Crystal  Symmetry  Method  Result
TiNiSi-type TiPtGe  -  PBEsol  density of electronic states g(E) within roughly 0.4 eV on either side of the Fermi level 0.463 states/eV per atom; G_H 82.48 GPa; Hill-averaged Young's modulus 216.1 GPa; Voigt-Reuss-Hill Poisson ratio ν_VRH 0.310; longitudinal wave velocity of the polycrystalline aggregate 5.126 km s⁻¹; polycrystalline transverse sound velocity 2.689 km s⁻¹
HfTaRh2  P-1  HSE06  density of electronic states g(E) within roughly 0.4 eV on either side of the Fermi level 0.473 states/eV per atom; G_H 50.01 GPa; Hill-averaged Young's modulus 139.4 GPa; max. Γ phonon freq. (computed cell) 216.4 1/cm; Voigt-Reuss-Hill Poisson ratio ν_VRH 0.394; longitudinal wave velocity of the polycrystalline aggregate 4.511 km s⁻¹
orthorhombic Ti3Sn  -  PBEsol  density of electronic states g(E) within roughly 0.4 eV on either side of the Fermi level 1.139 states/eV per atom
Ca3MgRh4N4  I-42m  r2SCAN  density of electronic states g(E) within roughly 0.4 eV on either side of the Fermi level 0.412 states/eV per atom; mixing energy relative to CaRhN and MgRhN in the P42/mmc structure 4.088 meV/atom